transition-state theory on HSE06-D3(BJ)//r²SCAN+rVV10 predicts that the reaction Cl* + aniline → NHPh* + HCl on chlorinated (-111) surface of monoclinic HfO2 with terminal and bridging Cl coverages of 2.3 and 6.9 nm⁻², respectively (in-plane cell area 1.31 nm², pressure of the gas 10 Pa) (remark: r2SCAN+rVV10 missed its lab check on sticking probabilities; a lower path may exist; includes the strain of a crowded layer; the saddle may be that of another motion) has a log10 of the net rate per site in s⁻¹, ignoring competing reactions (150 °C) of -10.6, a log10 of the net rate per site in s⁻¹, ignoring competing reactions (250 °C) of -8.9, a log10 of the net rate per site in s⁻¹, ignoring competing reactions (350 °C) of -7.7 and a log10 of the net rate per site in s⁻¹, ignoring competing reactions (450 °C) of -6.9.